Simulation summary

Crystal	Space group	System	Theory	Remark	Surface energy [J/m²]
CoTa4P (101)	P4/mcc	film 3.8 angstroms in thickness	r2SCAN+rVV10	doubtful: it includes the strain energy of another functional's geometry	2.8
AlIrTcTa (110)	F-43m	film 13.1 angstroms in thickness	r2SCAN+SOC	doubtful: it includes the strain energy of another functional's geometry	2.9
ordered Mg0.5Zn0.5O (100)	Pmma	film 19.1 angstroms in thickness	MACE-MPA-0 (machine-learned potential)	-	0.7
Ag9Cu	P4/mmm	(101) surface, 11.3 Å film	PBEsol	-	1.3
AlCo2Mo (110)	P4/mmm	film 9.5 angstroms in thickness	rev-vdW-DF2	doubtful: it includes the strain energy of another functional's geometry	2.9
NiPtFe2 (10-10)	R-3m	film 6.8 angstroms in thickness	PBEsol	-	2.3
diyttrium carbide (Y2C)	P-3m1	(11-20) slab, film 8.9 angstroms in thickness	MACE-MPA-0 (machine-learned potential)	-	1.1
Pt2Mg3Ba2 (110)	C2/m	film 12.0 angstroms in thickness	r²SCAN	-	0.8
GaCuV2 (010)	P21/m	film 4.7 angstroms in thickness	LDA	doubtful: it includes the strain energy of another functional's geometry	2.3
HfFeGe	P4/nmm	(100) surface, 9.6 Å film	SevenNet-l3i5 (machine-learned potential)	-	1.9
ordered In0.8Ga0.2P0.4As0.6 (100)	C2	film 18.7 angstroms in thickness	r2SCAN+D3(BJ)-ATM	-	1.0
RuBa2LiO6 (110)	Fm-3m	film 8.5 angstroms in thickness	r²SCAN	-	0.7
Al4GaPt (110)	I41/amd	film 4.2 angstroms in thickness	PET-OMat-S (machine-learned potential)	-	1.1
AlZnCuPd (110)	P4mm	film 10.7 angstroms in thickness	r2SCAN+D3(BJ)	-	1.7
Al5Ni (11-20)	P-3m1	film 8.4 angstroms in thickness	MEAM (force field)	-	1.1
ordered Rb0.5K2.5As (11-20)	P3m1	film 5.8 angstroms in thickness	LDA	doubtful: it includes the strain energy of another functional's geometry	0.2